First-principles data

one-shot HSE06 on r2SCAN+rVV10 orbitals and geometries predicts that a free-standing Hf0.5Zr0.5O2 slab (parent phase: monoclinic P21/c, orientation: (111), cation layers: 8) (Hf/Zr alternating plane by plane, after adsorption of 4 H2O per side per 49 Å² cell) (remark: not checked against measurements) has an E − E_ref (ref.: bulk monoclinic P21/c with isolated H2O at 0 K) of -13.1 meV per cation.
PBEsol on r2SCAN+rVV10 geometries predicts that an isolated slab with 6 metal-atom layers built from bulk non-polar Pbcn HfO2 in the (100) orientation (indexing cell 4.9 Å × 5.7 Å × 5.2 Å, H2O uptake of 2 per 30 Å² per side) (remark: not checked against measurements) has an E − E_ref (ref.: bulk monoclinic P21/c with isolated H2O at 0 K) of 95.3 meV per cation and an energy of the uncleaved crystal above the bulk monoclinic phase (space group P21/c) of 133.1 meV per cation.
one-shot HSE06 on r2SCAN+rVV10 orbitals and geometries predicts that an isolated slab with 6 metal-atom layers built from bulk non-polar Pbcn ZrO2 in the (100) orientation (indexing cell 5.0 Å × 5.6 Å × 5.2 Å, H2O uptake of 2 per 29 Å² per side) (remark: not checked against measurements; the Pbcn crystal isn't quite a minimum) has an E − E_ref (ref.: bulk monoclinic P21/c with isolated H2O at 0 K) of 117.1 meV per cation.